Computed values

DFT-PBEsol gives the V_In× defect (site 2 of 3) in monoclinic ScIn₃S₆ [P2₁/m] (simulation box of 40 atoms) (remark: doubtful) a net spin magnetic moment per cell of 0.333 Bohr magnetons and a largest local magnetic moment (spin contribution) of 0.095 Bohr magnetons.
DFT-r2SCAN gives the Ti_Cr defect in tetragonal MnZnCr₄S₈ [I4̄m2] (1 in every 8 substituted) a net spin magnetic moment per cell of 12 Bohr magnetons and a largest local magnetic moment (spin contribution) of 4.211 Bohr magnetons.
DFT-r2SCAN predicts that the Ag_Cd defect in tetragonal CdIn₂O₄ (cadmium indium oxide) [I4₁/amd] (1 in every 4 substituted) has a net spin magnetic moment per cell of 1 Bohr magnetons and a largest local magnetic moment (spin contribution) of 0.357 Bohr magnetons.
MS2 gives the Ti_Zn defect in ordered chalcopyrite zinc tin diphosphide (1 in every 8 substituted) a net spin magnetic moment per cell of 2 Bohr magnetons and a largest local magnetic moment (spin contribution) of 1.352 Bohr magnetons.
DFT-r2SCAN predicts that the N_O defect (site 1 of 3) in tetragonal AlHfNbO₆ [P4₂nm] (N doping level: 4.17%) has a net spin magnetic moment per cell of 1 Bohr magnetons and a largest local magnetic moment (spin contribution) of 0.687 Bohr magnetons.
DFT-r2SCAN predicts that the Hf_V defect in orthorhombic TaVO₅ [Pnma] (1 in every 4 substituted) has a net spin magnetic moment per cell of 1 Bohr magnetons and a largest local magnetic moment (spin contribution) of 0.231 Bohr magnetons.
BLYP predicts that the Ge_Si defect (8-fold site) in orthorhombic V₃Ni₄Si₄ [Immm] (1 in every 12 substituted) (remark: doubtful) has a net spin magnetic moment per cell of 0.091 Bohr magnetons.
revTPSS gives the Pt_W defect in cubic WO₃ (tungstia) [Pm3̄m] (Pt doping level: 25%) a net spin magnetic moment per cell of 2 Bohr magnetons and a largest local magnetic moment (spin contribution) of 0.514 Bohr magnetons.
DFT-HSE06 gives the Na_Al defect (4-fold site) in brownmillerite-type C2A (1 in every 8 substituted) (remark: doubtful) a net spin magnetic moment per cell of 2 Bohr magnetons.
DFT-HSE06 gives the Ti_Zr defect (site 1 of 2) in hexagonal ZrPdAs [P6₃/mmc] (1 in every 16 substituted) (remark: doubtful) a net spin magnetic moment per cell of 2 Bohr magnetons.
DFT-PBEsol gives the Ge_N defect (4-fold site) in hexagonal Mg₃BN₃ (magnesium boronitride) [P6₃/mmc] (1 in every 18 substituted) a net spin magnetic moment per cell of 1.001 Bohr magnetons and a largest local magnetic moment (spin contribution) of 0.276 Bohr magnetons.
vdW-DF2 predicts that a neutral Co interstitial in Cs2CoS2F [P-3m1] (24-atom cell) (remark: doubtful: the moment doesn't fit the electron count, so bands are partly filled on this k-mesh) has a net spin magnetic moment per cell of 1.25 Bohr magnetons and a largest local magnetic moment (spin contribution) of 0.969 Bohr magnetons.
DFT-PBEsol gives potassium incorporated on the rubidium sublattice in trigonal RbMgCrF₆ [P312] (16.7% K doping) a net spin magnetic moment per cell of 18 Bohr magnetons and a largest local magnetic moment (spin contribution) of 2.505 Bohr magnetons.
optPBE-vdW gives the Br_S defect (site 2 of 3) in wurtzite-stannite copper cadmium germanium sulfide (1 in every 16 substituted) a net spin magnetic moment per cell of 0.926 Bohr magnetons and a largest local magnetic moment (spin contribution) of 0.191 Bohr magnetons.
rev-vdW-DF2 gives the N_O defect (site 1 of 24) in monoclinic K₄H₄Se₂Mo₅O₂₃ [C2] (1 in every 46 substituted) a net spin magnetic moment per cell of 1.006 Bohr magnetons and a largest local magnetic moment (spin contribution) of 0.621 Bohr magnetons.
r2SCAN+D3(BJ) gives the Asᵢ× defect in orthorhombic In₂Ga₂P₃As [Fmm2] (simulation box of 32 atoms) a net spin magnetic moment per cell of 1 Bohr magnetons and a largest local magnetic moment (spin contribution) of 0.181 Bohr magnetons.